When a vanadium dopant on a Hf site in HfZrTi2N4 (space group Cmmm) (1/4 substitution) is calculated with LAK, the electronic DOS in a window of about ±0.4 eV centered on the Fermi energy is 0.416 states/eV per atom, the net magnetic moment of the simulation cell (spin only) is 0.019 μB and the maximum spin magnetic moment on a single atom is 0.102 μB.
When monoclinic yttrium niobate is calculated with PBEsol, the Y–neighbour distance averaged over the 8 closest atoms is 2.342 angstrom.